DFT (r2SCAN) run on NbMoNi2Al4 (#115) finished: near-Fermi-level density of states (DOS, window half-width ≈ 0.4 eV) = 0.814 states/eV per atom
DFT (r2SCAN) run on TaPt (#129), neutral tantalum vacancy, cell size N_atoms = 32 finished: near-Fermi-level density of states (DOS, window half-width ≈ 0.4 eV) = 0.516 states/eV per atom
DFT (r2SCAN) run on Ti4SnPN2 (P-6m2) finished: near-Fermi-level density of states (DOS, window half-width ≈ 0.2 eV) = 0.526 states/eV per atom
WC run on ZrS2, vanadium atom occupying a zirconium lattice site in a sheet, 25% V doping finished: net μ_spin per cell = 1 Bohr magnetons, largest on-site spin moment = 0.990 Bohr magnetons